{"compound": "VW2N3", "space_group": "R32", "method": "LDA", "density of states within about 0.4 eV of the Fermi energy [states/eV per atom]": 0.483}
{"compound": "Hf2LaNaO6", "space_group": "P4/mmm, no. 123", "method": "PBE", "remark": "doubtful", "average electron effective mass [mₑ]": 1.30}
{"compound": "SnSb2Te4", "system": "ultrathin sheet", "method": "PBE", "a-axis lattice constant [Å]": 4.359, "average nearest-neighbor distance [Å]": 3.078, "vertical distance between the top and bottom atoms [Å]": 11.13, "min. Te–1NN distance [Å]": 3.014, "longest center-to-vertex distance in the Te coordination polyhedron [Å]": 3.208}
{"compound": "diindium pentatelluride (In2Te5)", "space_group": "I4/m, no. 87", "system": "+2.25% [001] uniaxial strain, lateral dimensions fixed", "method": "PBEsol", "remark": "without LO-TO splitting", "highest-frequency Γ mode without LO–TO splitting [cm⁻¹]": 183}
{"compound": "TiHfPb2O6", "space_group": "P4mm, no. 99", "method": "PBEsol", "remark": "doubtful", "average electron effective mass [mₑ]": 0.95}
{"compound": "CsH2SbO4", "space_group": "P21", "system": "-2.25% biaxial strain in the (001) plane, other dimensions held", "method": "mBJ", "theoretical electronic band gap [eV]": 4.89}
{"compound": "InAl2Sc3Y2N8", "space_group": "Pmm2, no. 25", "system": "applied [100]–[010] shear of +3.6%", "method": "HSE06+D3(BJ)-ATM", "theoretical minimum direct energy gap [eV]": 1.674}
{"compound": "HfTi3Si4", "space_group": "Pm", "system": "+2% biaxial strain in the (001) plane, other dimensions held", "method": "rSCAN", "density of states within about 0.2 eV of the Fermi energy [states/eV per atom]": 0.283}